{"formula": "Ta2MoSi2C5", "sg": "No. 156", "case": "C(Mo)⁰, relative to the pure elements, supercell of 40 atoms", "xc": "WC", "remark": "doubtful: it includes the strain energy of another functional's geometry", "E_f [eV]": 2.19}
{"formula": "AgAu3Sn2Ti2Te8", "sg": "No. 5", "xc": "PBEsol", "E_form [eV/atom]": -0.14}
{"formula": "Hf4ZrS8Te2", "case": "2D form", "xc": "HSE06", "IP [eV]": 5.51}
{"formula": "Pd13Cu3", "sg": "No. 38", "case": "Pd(Cu)⁰ (next to 2 Cu and 10 Pd), 32-atom simulation cell, Pd-rich chemical potentials", "xc": "SOGGA", "remark": "doubtful: it includes the strain energy of another functional's geometry", "E_f [eV]": -0.02}
{"formula": "V4CrMn3", "sg": "No. 123", "xc": "r2SCAN+rVV10", "remark": "doubtful: the average over energy may be far from the value at the Fermi level itself, and can even change the other way", "density of electronic states g(E) within roughly 0.4 eV on either side of the Fermi level [states/eV per atom]": 0.519}
{"formula": "ZnAs2", "sg": "P21/c", "case": "(001) surface, 11.7 Å film", "xc": "r2SCAN+rVV10+SOC", "remark": "doubtful: it includes the strain energy of another functional's geometry", "surface formation energy [J/m^2]": 0.77}
{"formula": "MgCd5S6", "sg": "P3m1", "xc": "r2SCAN", "lattice parameter along the a axis [Å]": 4.140, "cell length c [Å]": 20.16}
{"formula": "HfPt8", "sg": "No. 139", "case": "O(i)⁰, 27-atom simulation cell, Pt-rich chemical potentials", "xc": "MACE-MPA-0 (machine-learned potential)", "remark": "doubtful", "E_f [eV]": 1.29}
{"formula": "In3Bi3Se3S5", "sg": "No. 1", "xc": "PET-OMAD-S (machine-learned potential)", "E_form [eV/atom]": -0.40}
{"formula": "GeS (germanium monosulfide)", "case": "V(S)⁰ in a sheet, calculated in a cell of 32 atoms", "xc": "HSE06", "remark": "doubtful", "EA [eV]": 4.36}
{"formula": "hexagonal InGaO3", "sg": "No. 194", "case": "Cr(In), substituted fraction x = 1/6", "xc": "vdW-DF-cx", "net spin magnetization integrated over the cell [Bohr magnetons]": 3, "largest on-site spin moment [Bohr magnetons]": 2.823}
{"formula": "Zr2Sn2FeCo", "sg": "No. 90", "xc": "PBEsol", "magnetic moment [Bohr magnetons per atom]": 0.21}
{"formula": "CaCuO2", "sg": "Cmcm", "case": "(001) surface, 7.7 Å film", "xc": "HSE12s", "computed lowest direct band-gap energy E_dir [eV]": 1.246}
{"formula": "MgAu2F8", "sg": "No. 12", "xc": "r2SCAN+rVV10", "computed band gap Eg [eV]": 2.09}
{"formula": "Ba2Hf2ZrO8", "sg": "No. 12", "xc": "r2SCAN", "bulk elastic modulus [GPa]": 113}
{"formula": "Sr3Au2Ga4", "sg": "C2/m", "case": "(010) surface, 4.5 Å film", "xc": "HSEsol", "remark": "doubtful: it includes the strain energy of another functional's geometry", "surface formation energy [J/m^2]": 0.87}
{"formula": "TlSbSe2", "sg": "No. 1", "case": "Sb(Tl)⁰ (site 1 of 2), relative to the pure elements, supercell of 32 atoms", "xc": "LDA", "remark": "doubtful: it includes the strain energy of another functional's geometry", "E_f [eV]": 1.35}
{"formula": "A15 Ta3Au", "xc": "rev-vdW-DF2", "density of electronic states g(E) within roughly 0.4 eV on either side of the Fermi level [states/eV per atom]": 1.117}
{"formula": "CsKSr2STe2", "sg": "Cm", "xc": "BEEF-vdW", "average volume per atom [Å3/atom]": 42.6}
{"formula": "ordered MoS0.6Se1.4", "sg": "No. 8", "case": "Te(S) (site 2 of 3), x_Te = 16.7%", "xc": "LDA", "computed maximum bandgap in the neighbourhood of the Fermi energy [eV]": 0.812, "computed energy gap between occupied and unoccupied states [eV]": 0.812}
{"formula": "Zr2Ni4GaSb", "sg": "P-3m1", "case": "(10-10) surface, 7.1 Å film", "xc": "mTASK", "electron work function [eV]": 3.02}
{"formula": "Ti4Fe", "sg": "I4/m", "xc": "EAM (force field)", "remark": "without LO-TO splitting", "highest-frequency Γ mode without LO–TO splitting [cm⁻¹]": 301}
{"formula": "HfFeIr2Co2Ga2", "sg": "No. 115", "xc": "BEEF-vdW", "magnetic moment [Bohr magnetons per atom]": 0.49}
{"formula": "HfZrS2Se2", "sg": "No. 8", "case": "2D form, 2-layer", "xc": "r2SCAN+D3(BJ)", "cleavage energy Ecl [J/m^2]": 0.36}